DFT results

Within DD-PBE0 on HSE06 geometries, the Lu-Cu pair (Lu_Hf–Cuᵢ) in monoclinic HfO₂ in P2₁/c, no. 14 (charge +1, spin 1/2, about C1 symmetry, nucleus: Cu with 4 O at 1.90 to 1.92 Å and 2 Hf at 2.55 Å, part of the defect and with the most spin) (remark: transition-metal guests' couplings missed their lab check; the orbital term is left out, and may be large) is found to have an axial hyperfine parameter b of copper-63 (A∥ = a_iso + 2b) of -250 MHz.
The S-Cu pair (S_O–Cuᵢ) in low quartz (SiO₂) (charge 0, spin 1/2, about C1 symmetry, nucleus: Cu with 2 O at 2.15 to 2.22 Å, 1 S at 2.22 Å and 1 Si at 2.26 Å, part of the defect and with the most spin) was studied in HSE06 (remark: transition-metal guests' couplings missed their lab check; this charge is never the stable one; the orbital term is left out, and may be large), where its axial hyperfine parameter b of copper-63 (A∥ = a_iso + 2b) equals 70.1 MHz.
Ga on Al's site next to interstitial Cu in α-Al2O3 in R-3c (charge +2, spin 1/2, about C1 symmetry, nucleus: Cu with 6 O at 1.90 to 2.04 Å and 2 Al at 2.24 to 2.25 Å, part of the defect and with the most spin) was studied in DD-PBE0 on HSE06 geometries (remark: transition-metal guests' couplings missed their lab check; the orbital term is left out, and may be large), where its axial hyperfine parameter b of copper-63 (A∥ = a_iso + 2b) equals 287 MHz.